DFT results

Calculations on the reaction SiH4(g) → SiH3* + H* (dissociative adsorption; SiH3 goes to the P atom and H to the Ge atom) at the two atoms of one dimer (bare Ge and bare P) on clean Ge(001)-(2×1) (in-plane supercell area 2.56 nm²) with transition-state theory on HSE06-D3(BJ)//r2SCAN+rVV10 (remark: r2SCAN+rVV10 missed its lab check on barriers; its electronic state is in doubt) yield a log10(rate/s⁻¹) per free site from the gas at 1 Torr, 300 °C of 2.2, a log10(rate/s⁻¹) per free site from the gas at 1 Torr, 400 °C of 2.3, a log10(rate/s⁻¹) per free site from the gas at 1 Torr, 500 °C of 2.4, a log10 k_ads→TS (k in s⁻¹) at 300 °C of 7.3, a log10 k_ads→TS (k in s⁻¹) at 400 °C of 8.0 and a log10 k_ads→TS (k in s⁻¹) at 500 °C of 8.5.

Calculations on subsurface oxygen occupying an interstitial position in Ru(101̄0) (1.4 × 10¹⁴ O atoms/cm², most stable position in the 2.15–4.3 Å depth range) with RPBE on rescaled rev-vdW-DF2 geometries (remark: the same calculation in rev-vdW-DF2 missed its lab check on pure metals) yield an E_abs (O reference: H₂O(g) − H₂(g), exothermic if < 0) of 4.00 eV and an energy with respect to surface-adsorbed O of 4.07 eV.

With transition-state theory on optB88-vdW//r2SCAN+rVV10, we obtain for HfCl4 adsorbed on a full inhibitor layer of butanoic acid (bound by nPrCOOH + OH* → C4H7O2* + H2O; 3.4 per nm²) on a-SiO₂ (4.1 OH/nm²) (in-plane cell area 1.45 nm²) (remark: not checked against measurements; one patch of a glass that a learned potential made; the slab has a lower form; with estimated vibrations) an activation energy for molecular desorption from the Arrhenius equation at 250 °C of 1.67 eV, a log10 k_des (k_des in s⁻¹) for desorption of the intact molecule at 150 °C of -1.9, a log10 k_des (k_des in s⁻¹) for desorption of the intact molecule at 250 °C of 1.9 and a log10 k_des (k_des in s⁻¹) for desorption of the intact molecule at 350 °C of 4.5.

With HSE06 on r2SCAN+rVV10 geometries, we obtain for a freestanding (110)-oriented Hf₀.₅Zr₀.₅O₂ thin film 8 cation layers thick, cut from the ferroelectric orthorhombic Pca2_1 phase (Ps along c, interleaved Hf and Zr atomic layers, double-sided HF adsorption, 1 per side per 37 Å² cell) (remark: this method missed its lab check; sensitive to the arrangement of H; the k-mesh can miss a band edge) an ionisation energy I from bulk Ev (mean of top and bottom faces) of 8.37 eV.

With PBE0-D3(BJ)//ωB97X-D3(BJ), we obtain for gaseous RuS⁻ (quartet, anion of: ruthenium monosulfide) an electronic energy difference (sextet minus quartet) of 0.27 eV.

Calculations on ZrO₂:(Gd,Ta) in the polar Pca2₁ phase, on 12.5% and 12.5% of cation sites respectively (stress-free, one Zr₂₄Gd₄Ta₄O₆₄ SQS, monodomain, 1 = long axis, 3 = polarization direction with fluorite as the nonpolar reference) with r2SCAN (remark: not checked against measurements) yield an effective piezoelectric coefficient d33,f of a clamped film along c of -6.63 pm/V.

With PBEsol, we obtain for the band of the antisymmetric N-H stretch of weakly hydrogen-bonded NH2 bonded to Al and Mo (one mode per cell) at the reacting site after the step N-H* + MoO2Cl2 → N-MoO2Cl* + HCl on saturated AlN(101̄0) with one Al–NH₂ bond per topmost Al and one N–H bond per topmost N (0.9 nm² per periodic cell) (remark: not checked against measurements; the product may have lower forms) a surface-normal component of the infrared intensity per cell of 1.4 km/mol.

Calculations on the etch step (*N)2(*NH)SiCl + HF(g) → (*N)2(*NH)SiF + HCl(g) (HF replacing Cl) on β-phase Si₃N₄ (0001) surface functionalized with NH₂ at 6.0 groups/nm² and NH at 6.0 groups/nm² (A_cell = 1.50 nm²) with transition-state theory on HSE06-D3(BJ)//r2SCAN+rVV10 with a CCSD(T) cluster correction (remark: r2SCAN+rVV10 missed its lab check on barriers) yield a log10(r/s⁻¹) for barrier crossing per vacant site from the gas at 1 Torr and 25 °C of -19.3, a log10(r/s⁻¹) for barrier crossing per vacant site from the gas at 1 Torr and 250 °C of -9.6, a log10(r/s⁻¹) for barrier crossing per vacant site from the gas at 1 Torr and 600 °C of -4.3, a log10 of the elementary-step rate constant in s⁻¹ from the adsorbed state at T = 25 °C of -16.1, a log10 of the elementary-step rate constant in s⁻¹ from the adsorbed state at T = 250 °C of -3.6 and a log10 of the elementary-step rate constant in s⁻¹ from the adsorbed state at T = 600 °C of 2.9.

Calculations on 6.25 cat.% Gd + 3.12 cat.% Ce co-doped tetragonal HfO₂ (P42/nmc) with compensating O vacancies on 1.56% of O sites (zero pressure, one Hf₂₉Gd₂CeO₆₃ SQS) with r2SCAN+rVV10 (remark: the tetragonal cell is distorted, and is tetragonal only on average) yield an average effective coordination number of O of 3.4 and an average bond length of O of 2.148 Å.

With DD-PBE0 + transition-state theory with r2SCAN prefactors, we obtain for oxygen vacancy in amorphous In–Ga–Zn–O (In:Ga:Zn = 4:2:3) (simulation cell of 168 atoms, sample ID 4) (remark: a learned potential made the glass; not checked against measurements) a log D (base 10, D in cm²/s) for the +2 charge state at 100 °C of -18.7, a log D (base 10, D in cm²/s) for the +2 charge state at 200 °C of -15.2, a log D (base 10, D in cm²/s) for the +2 charge state at 300 °C of -12.9 and a log D (base 10, D in cm²/s) for the +2 charge state at 400 °C of -11.3.

With HSE06, we obtain for Mg on Y's site in cubic Y2O3 (Ia-3) (on the 24d site with 6 O neighbours at a mean 2.28 Å) (remark: a charge may not be stable; the host's gap may be too narrow; not checked against measurements) a trap level Et − Ev (+3/+2) of 0.06 eV and a trap depth Ec − Et (+3/+2) of 5.59 eV.

Calculations on polar orthorhombic (Pca21) HfO2 with Ba on 3.12% of the cation sites and compensating vacancies on 1.56% of the O sites (clamped to the polar phase's (001) plane at +3% biaxial strain, in its own lowest orientation, one quasi-random Hf31BaO63 cell) with PBEsol (remark: not checked against measurements) yield a total energy difference with respect to the Pca2_1 ferroelectric film of -26.1 meV per formula unit.